Computed values

PBEsol run on Ru3Al5 in Cmm2 (remark: doubtful: it relaxed to a cell whose proportions differ from the given one's by over 8%) finished: electronic density of states near the Fermi level (within about 0.2 eV) = 0.297 states/eV per atom
TM run on rock-salt cadmium(II) oxide, -1.6% biaxial strain in the (001) plane finished: electronic density of states near the Fermi level (within about 0.2 eV) = 0.151 states/eV per atom, average band velocity magnitude at EF = 2.255 10⁵ m/s, strain energy Es = 5.763 meV atom⁻¹, mean in-plane normal stress in the tension-positive convention = -4.396 GPa
HSE06 run on C4Nb2TaW in No. 156 finished: electronic density of states near the Fermi level (within about 0.2 eV) = 0.492 states/eV per atom
AM05+SOC run on AlNb2W3 in No. 166, on the lattice of Nb2V3Al finished: electronic density of states near the Fermi level (within about 0.2 eV) = 0.425 states/eV per atom
PBEsol run on SnZr3 in No. 194 finished: electronic density of states near the Fermi level (within about 0.2 eV) = 0.841 states/eV per atom
PBEsol run on Ga4N3As in P3m1, +3% biaxial strain in the (10-10) plane, other dimensions held finished: electronic density of states near the Fermi level (within about 0.2 eV) = 0.130 states/eV per atom, mean in-plane normal stress in the tension-positive convention = 8.155 GPa
PBEsol run on NiSn in No. 194, on the lattice of PtSn finished: electronic density of states near the Fermi level (within about 0.2 eV) = 0.699 states/eV per atom, average band velocity magnitude at EF = 5.537 10⁵ m/s, maximum local spin moment = 0.000 Bohr magnetons
mBEEF run on CSi3 in No. 44 finished: electronic density of states near the Fermi level (within about 0.2 eV) = 0.086 states/eV per atom
WC run on ScHfS in P4/nmm finished: electronic density of states near the Fermi level (within about 0.2 eV) = 0.743 states/eV per atom
r2SCAN+rVV10 run on AuCoP in No. 129, on the lattice of RhCoP finished: electronic density of states near the Fermi level (within about 0.2 eV) = 0.716 states/eV per atom
TASK run on Sc2Se in No. 186 finished: electronic density of states near the Fermi level (within about 0.2 eV) = 1.027 states/eV per atom
TM run on MgRhSi in No. 189 finished: electronic density of states near the Fermi level (within about 0.2 eV) = 0.348 states/eV per atom
HSE06 run on ordered W0.5Mo0.5Pt in No. 123 finished: electronic density of states near the Fermi level (within about 0.2 eV) = 0.540 states/eV per atom, average band velocity magnitude at EF = 6.258 10⁵ m/s
r2SCAN run on AsCu3Se4 in No. 215 finished: electronic density of states near the Fermi level (within about 0.2 eV) = 0.371 states/eV per atom
HSE06 run on BaCdGe in P63/mmc finished: electronic density of states near the Fermi level (within about 0.2 eV) = 0.091 states/eV per atom
r2SCAN run on BeAg2GeTe4 in I-42m finished: electronic density of states near the Fermi level (within about 0.2 eV) = 0.158 states/eV per atom
HSE06 run on AuCu2Sn2 in No. 156, at 3 GPa finished: electronic density of states near the Fermi level (within about 0.2 eV) = 0.307 states/eV per atom
r2SCAN run on MgAg2Al2 in C2/m, at 4.5 GPa finished: electronic density of states near the Fermi level (within about 0.2 eV) = 0.233 states/eV per atom
SCAN+rVV10 run on AlMoRu2 in No. 123 finished: electronic density of states near the Fermi level (within about 0.2 eV) = 0.528 states/eV per atom, average band velocity magnitude at EF = 5.314 10⁵ m/s
LDA run on IrNiP2Sr in No. 119, on the lattice of CaIrNiP2 finished: electronic density of states near the Fermi level (within about 0.2 eV) = 0.634 states/eV per atom
PBEsol run on TaTi3Si2Ge2 in Pmmm finished: electronic density of states near the Fermi level (within about 0.2 eV) = 0.612 states/eV per atom, Voigt–Reuss–Hill shear modulus = 56.37 GPa, VRH-averaged elastic modulus E = 149.7 GPa, Poisson's ratio (Voigt–Reuss–Hill average) = 0.327, polycrystalline P-wave velocity = 5.527 km s⁻¹, transverse acoustic velocity vT in polycrystalline form = 2.800 km s⁻¹
r2SCAN run on In2Pd in No. 225 finished: electronic density of states near the Fermi level (within about 0.2 eV) = 0.359 states/eV per atom, average band velocity magnitude at EF = 12.27 10⁵ m/s, intraband plasma frequency ωp (isotropic average) = 8.190 eV, bulk resistivity × MFP, directional mean = 9.208 10⁻¹⁶ Ω m²
LDA run on TaPdAl in I4mm finished: electronic density of states near the Fermi level (within about 0.2 eV) = 0.339 states/eV per atom, average band velocity magnitude at EF = 4.806 10⁵ m/s
SCAN run on Na2Rh in No. 225, at 4 GPa finished: electronic density of states near the Fermi level (within about 0.2 eV) = 1.361 states/eV per atom, average band velocity magnitude at EF = 1.340 10⁵ m/s, spin polarisation near the Fermi level = -79.83 %, maximum local spin moment = 0.761 Bohr magnetons